First-principles data

Within DD-PBE0 on HSE06 geometries, the Ta–C complex (Ta_{Hf}–C_{O}) in HfO2 (No. 29) (charge 0, spin 1/2, on the O site with 3 Hf at a mean 2.10 Å, about C1 symmetry, nucleus: Hf with 6 O at 2.04 to 2.27 Å and 1 C at 2.24 Å, 2.24 Å from the atom with the most spin) (remark: this charge is never the stable one; the electron may be partly the host's own) is found to have a N↑ − N↓ in the atom's Voronoi cell of 0.005 electrons.
The Ti–Cl complex (Ti_{Si}–Cl_{C}) in 4H-SiC (4H polytype, charge +1, spin 1, on the quasi-cubic site of C and the quasi-cubic site of Si, about Cs symmetry, nucleus: Si with 3 C at 1.83 to 1.84 Å and 2 Si at 2.61 to 2.62 Å, 4.14 Å from the atom with the most spin) was studied in PBEsol on HSE06 geometries (remark: the ground state is unsure), where its N↑ − N↓ in the atom's Voronoi cell equals 0.291 electrons.
Within DD-PBE0 on HSE06 geometries, Sn on Ga's site next to interstitial H in zinc-blende GaAs (F-43m) (charge +1, spin 1/2, about C3v symmetry, nucleus: Ga with 4 As at 2.45 to 2.47 Å, 4.09 Å from the atom with the most spin, mean of 3 alike) (remark: this charge is never the stable one) is found to have a N↑ − N↓ in the atom's Voronoi cell of 0.019 electrons.
Within r2SCAN on HSE06 geometries, the vacancy–Hf complex (V_{O}–Hf_{La}) in hexagonal La2O3 (charge -2, spin 3/2, on the O site with 4 La at a mean 2.39 Å, about C3v symmetry, nucleus: Hf with 3 O at 2.02 Å, part of the defect, 3.41 Å from the atom with the most spin) (remark: the ground state is unsure) is found to have a N↑ − N↓ in the atom's Voronoi cell of 0.213 electrons.
Within DD-PBE0 on HSE06 geometries, Cr on Si's site in zinc-blende SiGe (F-43m) (an ordered alloy, charge -1, spin 3/2, about C3v symmetry, nucleus: Si with 4 Ge at 2.40 to 2.41 Å, 3.91 Å from the atom with the most spin, mean of 6 alike) (remark: may be spin-contaminated) is found to have a N↑ − N↓ in the atom's Voronoi cell of -0.010 electrons.
Within DD-PBE0 on HSE06 geometries, the O–W complex (O_{i}–W_{Hf}) in ordered Hf0.5Zr0.5O2 (No. 7) (polar orthorhombic phase, Hf and Zr in alternate (001) planes, charge -2, spin 1, about C1 symmetry, nucleus: W with 7 O at 1.98 to 2.28 Å, part of the defect and with the most spin) is found to have a N↑ − N↓ in the atom's Voronoi cell of 1.517 electrons.